## Fe2CoNi (Cmcm)
PET-OMat-S (machine-learned potential) results
incompressibility: 179 GPa

## ScAlN2 (P3m1)
DFT (PBEsol) results
calculated bandgap energy: 3.2 eV

## Co3NiSi4 (R3), Al substituting for Si (next to 6 Co, 1 Ni and 6 Si), 12.5% Al
r2SCAN meta-GGA results
a: 6.218 angstrom
unit-cell parameter c: 7.710 angstrom
mean dopant-site bond length (CN = 13): 2.549 angstrom
ΔV_atom/V_atom: 1.122 %

## HfZr7N8 (C2/m)
r2SCAN meta-GGA results
DOS near E_F (about ±0.4 eV): 0.336 states/eV per atom